{"compound": "La2ScGaO6", "space_group": "#148", "method": "HSE06 hybrid DFT", "calculated least direct gap [eV]": 6.35}
{"compound": "Cs3AuSn4", "space_group": "#115", "method": "HSE06 hybrid DFT", "calculated least direct gap [eV]": 1.00}
{"compound": "Rb2CrF6", "space_group": "#12", "method": "r2SCAN+rVV10", "calculated least direct gap [eV]": 0.74}
{"compound": "PbAl2O4", "space_group": "Ama2", "method": "HSE06 hybrid DFT", "calculated least direct gap [eV]": 5.03}
{"compound": "NaCaLaSb2", "space_group": "P21/m", "method": "r2SCAN meta-GGA", "calculated least direct gap [eV]": 1.43}
{"compound": "Rb2BeCo2Se4", "space_group": "P42/nnm", "method": "r2SCAN meta-GGA", "calculated least direct gap [eV]": 1.29}
{"compound": "La2Fe2O3Te2", "space_group": "#139", "method": "HSE06 hybrid DFT", "calculated least direct gap [eV]": 2.47}
{"compound": "MnV5O6", "space_group": "#25", "method": "r2SCAN+U", "calculated least direct gap [eV]": 1.92}
{"compound": "lanthanum gadolinium oxide", "space_group": "#161", "method": "r2SCAN meta-GGA", "calculated least direct gap [eV]": 4.71}
{"compound": "K4Ti2Ta2O11", "space_group": "#166", "method": "r2SCAN+U", "calculated least direct gap [eV]": 3.28}
{"compound": "Li2YScO4", "space_group": "#13", "method": "r2SCAN meta-GGA", "calculated least direct gap [eV]": 4.89}
{"compound": "RbScS2", "space_group": "#166", "method": "GGA-PBE", "calculated least direct gap [eV]": 2.47}
{"compound": "Ti(SeO3)2", "space_group": "#14", "method": "HSE06 hybrid DFT", "calculated least direct gap [eV]": 4.03}
{"compound": "Li3Mn2SnAs", "space_group": "#99", "method": "HSE06 hybrid DFT", "calculated least direct gap [eV]": 1.07, "density [g/cm³]": 4.22}
{"compound": "rubidium hexafluorotitanate", "space_group": "#186", "method": "HSE06 hybrid DFT", "calculated least direct gap [eV]": 7.26}
{"compound": "Ag5BiS4", "space_group": "Cmc21", "method": "HSE06 hybrid DFT", "calculated least direct gap [eV]": 1.32}
{"compound": "Ac2NiH6", "space_group": "P21/m", "method": "HSE06 hybrid DFT", "calculated least direct gap [eV]": 1.53}
{"compound": "Cs2Al2As2O7", "space_group": "#44", "method": "HSE06 hybrid DFT", "calculated least direct gap [eV]": 4.96}
{"compound": "NaBeP", "space_group": "#62", "method": "HSE06 hybrid DFT", "calculated least direct gap [eV]": 2.43}
{"compound": "Ba2InO2N", "space_group": "Cmc21", "method": "r2SCAN+rVV10", "calculated least direct gap [eV]": 2.25}
{"compound": "KCrTe2", "space_group": "#160", "method": "HSE06 hybrid DFT", "calculated least direct gap [eV]": 1.44}
{"compound": "IrSBr", "space_group": "#12", "method": "HSE06 hybrid DFT", "calculated least direct gap [eV]": 1.84}
{"compound": "VBrCl", "space_group": "#7", "method": "r2SCAN+rVV10", "calculated least direct gap [eV]": 2.02}
{"compound": "antimony telluroiodide", "space_group": "#12", "method": "HSE06 hybrid DFT", "calculated least direct gap [eV]": 1.62}